{"compound": "TiRh3", "space_group": "Pm-3m", "system": "Al dopant on a Ti site, 1 in 8", "method": "r2SCAN", "density of states N(E) averaged over approximately E_F ± 0.4 eV [states/eV per atom]": 0.827}
{"compound": "Ti3TaWC5", "space_group": "R3m", "system": "neutral Ta vacancy, 40-atom cell", "method": "HISS", "density of states N(E) averaged over approximately E_F ± 0.4 eV [states/eV per atom]": 0.167}
{"compound": "CaNi2O5", "space_group": "Cmcm", "system": "Cu dopant on a Ni site, 25% Cu", "method": "r2SCAN+rVV10", "remark": "not the ground state", "density of states N(E) averaged over approximately E_F ± 0.4 eV [states/eV per atom]": 0.292, "near-E_F spin polarization [%]": -7.58, "max. atomic spin moment m_s [μB]": 1.203}
{"compound": "Mg14CrGa", "space_group": "P-6m2", "system": "neutral H interstitial, 32-atom cell", "method": "PBEsol", "density of states N(E) averaged over approximately E_F ± 0.4 eV [states/eV per atom]": 0.398, "near-E_F spin polarization [%]": -10.20, "total spin moment m_s of the cell [μB]": 7.478, "max. atomic spin moment m_s [μB]": 3.887}
{"compound": "TaMnNiRh5", "space_group": "Pmmm", "method": "PBEsol", "density of states N(E) averaged over approximately E_F ± 0.4 eV [states/eV per atom]": 0.958, "near-E_F spin polarization [%]": 24.48, "max. atomic spin moment m_s [μB]": 3.188, "mixing energy relative to TaMnRh6 and TaMnNi6 in the P4/mmm structure [meV atom⁻¹]": 7.165}
{"compound": "Y5Pd2Ag", "space_group": "Fmmm", "method": "r2SCAN+SOC", "density of states N(E) averaged over approximately E_F ± 0.4 eV [states/eV per atom]": 1.013}
{"compound": "Ra2YMoO6", "space_group": "Fm-3m", "method": "rMS-RPBEl", "density of states N(E) averaged over approximately E_F ± 0.4 eV [states/eV per atom]": 0.405}
{"compound": "YPd4P2", "space_group": "C2/m", "system": "Ag dopant on a Pd site (site 2 of 2), 1 in 16", "method": "r2SCAN", "density of states N(E) averaged over approximately E_F ± 0.4 eV [states/eV per atom]": 0.371}
{"compound": "Pt5Au", "space_group": "P4/mmm", "method": "LDA", "density of states N(E) averaged over approximately E_F ± 0.4 eV [states/eV per atom]": 1.321}
{"compound": "ZrCo2Zn", "space_group": "P4/mmm", "method": "HSE06", "density of states N(E) averaged over approximately E_F ± 0.4 eV [states/eV per atom]": 0.200}
{"compound": "Ta3NbC2N2", "space_group": "P3m1", "system": "neutral N vacancy (next to 1 Nb and 3 Ta), 32-atom cell", "method": "PBEsol", "density of states N(E) averaged over approximately E_F ± 0.4 eV [states/eV per atom]": 0.504}
{"compound": "Zr3NbC4", "space_group": "Cmmm", "system": "Mn dopant on a Zr site (site 1 of 2), 1 in 12", "method": "r2SCAN", "density of states N(E) averaged over approximately E_F ± 0.4 eV [states/eV per atom]": 0.255, "near-E_F spin polarization [%]": 16.37, "total spin moment m_s of the cell [μB]": 3.442, "max. atomic spin moment m_s [μB]": 3.454}